crystal & system & method & remark & core-level Hf 4f7/2 binding-energy shift (relative to the substrate's own line) [eV] & initial-state part of the Hf 4f7/2 shift (relative to the substrate's own line) [eV] & final-state (screening) part of the Hf 4f7/2 shift (relative to the substrate's own line) [eV] \\
\hline
clean (001)-oriented monoclinic HfO2 surface & surface Hf atom (bonded to 6 O and H; 1.0 Å below the adsorbate-free surface's top heavy atom) beside reacted SiH4 (split into SiH3 (on Hf and O) and H (on Hf)), adsorbed at an areal density of 0.95/nm² & r2SCAN ΔSCF on r2SCAN+rVV10 geometries & its lab check passed, but had no case like this; the surface is metastable, as it has a lower form; other products may be lower; less sure for a transition metal in a compound & -0.21 & -0.30 & 0.09 \\